Simulation summary

When trigonal calcium zinc antimonide (CaZn2Sb2) (space group P-3m1, #164) is calculated with DFT (LDA), the density of states within about 0.4 eV of the Fermi level is 0.052 states/eV per atom.